In the lab, Bi4Ti3O12 (phase not stated) shows a density of 7.85 g/cm³ (298 K, orthorhombic crystals). r2SCAN predicts that Bi$_4$Ti$_3$O$_{12}$ (bismuth titanate) (I-43d) has a crystal density of 6.19 g/cm^3, a formation energy with respect to competing phases of 35 meV atom⁻¹ and a cohesive energy of 5.25 eV/atom. r2SCAN+U+rVV10 gives CuNiF$_6$ (R-3) a crystal density of 4.52 g/cm^3 and a formation energy with respect to competing phases of 24 meV atom⁻¹. r2SCAN gives Ti$_4$GeSi$_7$ (P-1) a crystal density of 4.42 g/cm^3, a formation energy with respect to competing phases of 21 meV atom⁻¹, a cohesive energy of 5.13 eV/atom and an electronic DOS g(E$_F$) of 0.23 per eV per atom. r2SCAN+rVV10 predicts that La$_3$NTe$_3$ (Pnma) has a crystal density of 6.17 g/cm^3, a formation energy with respect to competing phases of 36 meV atom⁻¹ and a cohesive energy of 5.45 eV/atom. r2SCAN+rVV10 gives InGaTeSe (P-6m2) a crystal density of 5.41 g/cm^3, a formation energy with respect to competing phases of 25 meV atom⁻¹ and a cohesive energy of 3.25 eV/atom. r2SCAN+rVV10 predicts that Pd$_3$BiSbTe$_2$ (P3m1) has a crystal density of 9.41 g/cm^3, a cohesive energy of 3.71 eV/atom and an electronic DOS g(E$_F$) of 0.482 per eV per atom. r2SCANh gives Sr$_{23}$CuW$_7$ReO$_{48}$ (P1) a crystal density of 6.12 g/cm^3 and a formation energy with respect to competing phases of 16 meV atom⁻¹. r2SCAN+U predicts that KCa$_6$O$_6$(O$_2$) (P2$_1$/c) has a crystal density of 3.21 g/cm^3, a formation energy with respect to competing phases of 56 meV atom⁻¹ and an electronic DOS g(E$_F$) of 0.09 per eV per atom. r2SCAN predicts that Ba2Gd5Sb3Te4 (P3m1) has a crystal density of 6.80 g/cm^3, a formation energy with respect to competing phases of 59 meV atom⁻¹, a cohesive energy of 4.53 eV/atom and an electronic DOS g(E$_F$) of 0.21 per eV per atom. r2SCAN predicts that Y$_4$Ni$_{17}$Ru$_3$ (P-62m) has a crystal density of 8.37 g/cm^3, a formation energy with respect to competing phases of 38 meV atom⁻¹, a cohesive energy of 5.00 eV/atom and an electronic DOS g(E$_F$) of 0.91 per eV per atom. r2SCAN+rVV10 gives Cs2HgInBi2 (Ibam) a crystal density of 6.86 g/cm^3, a formation energy with respect to competing phases of 1 meV atom⁻¹, a cohesive energy of 2.11 eV/atom and an electronic DOS g(E$_F$) of 0.10 per eV per atom. r2SCAN+rVV10 gives Cd4(OH)S3Cl (P21/m) a crystal density of 4.63 g/cm^3, a formation energy with respect to competing phases of 47 meV atom⁻¹ and a cohesive energy of 3.06 eV/atom. When As2O5 (P212121) is measured, the cohesive energy is 4.32 eV per atom. When As2O5 (phase not stated) is measured, the density is 4.32 g/cm³ (described as amorphous powder). r2SCAN+rVV10 predicts that As$_2$O$_5$ (arsenic pentoxide) (Pnma) has a crystal density of 4.81 g/cm^3, a formation energy with respect to competing phases of 57 meV atom⁻¹ and a cohesive energy of 4.12 eV/atom. r2SCAN+rVV10 gives SrMnSi (P4/nmm) a crystal density of 3.70 g/cm^3, a cohesive energy of 3.54 eV/atom and an electronic DOS g(E$_F$) of 0.525 per eV per atom. r2SCAN gives Zn$_2$Al$_2$Se$_5$ (C2) a crystal density of 4.49 g/cm^3, a formation energy with respect to competing phases of 12 meV atom⁻¹ and a cohesive energy of 3.48 eV/atom. r2SCAN predicts that Ir$_5$Ge$_3$ (I4/mcm) has a crystal density of 16.32 g/cm^3, a formation energy with respect to competing phases of 372 meV atom⁻¹, a cohesive energy of 5.79 eV/atom and an electronic DOS g(E$_F$) of 0.67 per eV per atom. r2SCAN+rVV10 gives Al$_4$SbAs$_3$ (I-42m) a crystal density of 3.89 g/cm^3 and a cohesive energy of 3.86 eV/atom. r2SCAN+rVV10 predicts that Ga$_4$Si$_7$P$_{12}$Te$_4$ (P-43n) has a crystal density of 4.43 g/cm^3 and a cohesive energy of 3.65 eV/atom. r2SCAN gives Y$_2$O$_2$(CN$_2$) (yttrium oxycyanamide) (P-3m1) a crystal density of 4.26 g/cm^3, a formation energy with respect to competing phases of -66 meV atom⁻¹ and a cohesive energy of 6.84 eV/atom. optB86b-vdW gives Dy$_{15}$Mg$_2$I$_{16}$Cl$_{31}$ (P1) a crystal density of 4.32 g/cm^3 and a formation energy with respect to competing phases of 58 meV atom⁻¹. r2SCAN gives La6Pd16Al7 (Fm-3m) a crystal density of 8.41 g/cm^3, a formation energy with respect to competing phases of 52 meV atom⁻¹, a cohesive energy of 4.80 eV/atom and an electronic DOS g(E$_F$) of 0.66 per eV per atom. r2SCAN+rVV10 predicts that LiZnGaAs$_2$ (P-4m2) has a crystal density of 5.06 g/cm^3, a formation energy with respect to competing phases of 75 meV atom⁻¹ and a cohesive energy of 2.96 eV/atom. r2SCAN gives Na$_3$Ge$_3$TaSi$_2$O$_{14}$ (P321) a crystal density of 4.33 g/cm^3, a formation energy with respect to competing phases of 43 meV atom⁻¹ and a cohesive energy of 5.51 eV/atom. r2SCAN predicts that K$_7$LiPb$_8$O$_{12}$ (P1) has a crystal density of 5.87 g/cm^3, a formation energy with respect to competing phases of 27 meV atom⁻¹ and a cohesive energy of 3.68 eV/atom. r2SCAN predicts that La$_3$Ga$_3$V$_2$O$_{12}$ (Ia-3d) has a crystal density of 5.95 g/cm^3, a formation energy with respect to competing phases of 9 meV atom⁻¹ and a cohesive energy of 6.09 eV/atom. r2SCAN+U gives Cu$_5$PdGe$_5$O$_{14}$(CO$_4$) (P1) a crystal density of 3.74 g/cm^3 and a formation energy with respect to competing phases of 112 meV atom⁻¹. r2SCAN+U gives Cu(NO$_3$)$_2$ (copper(II) nitrate) (Cmc2$_1$) a crystal density of 2.57 g/cm^3 and a formation energy with respect to competing phases of -79 meV atom⁻¹. r2SCAN gives Pt4Ag3Au5 (P-62m) a crystal density of 17.39 g/cm^3, a formation energy with respect to competing phases of 48 meV atom⁻¹, a cohesive energy of 4.04 eV/atom and an electronic DOS g(E$_F$) of 0.39 per eV per atom. r2SCAN+U gives SrNi$_2$V$_2$O$_8$ (R-3) a crystal density of 4.66 g/cm^3 and a formation energy with respect to competing phases of 27 meV atom⁻¹. r2SCAN+U predicts that Ni$_7$V$_{16}$O$_{48}$ (P-1) has a crystal density of 4.22 g/cm^3 and a formation energy with respect to competing phases of 44 meV atom⁻¹. r2SCAN+U+rVV10 gives LiCuO2 (C2/m) a crystal density of 4.57 g/cm^3. r2SCAN+rVV10 gives Cs$_2$InRhTe$_2$Se$_2$ (P2/m) a crystal density of 5.82 g/cm^3, a formation energy with respect to competing phases of 121 meV atom⁻¹ and a cohesive energy of 3.39 eV/atom.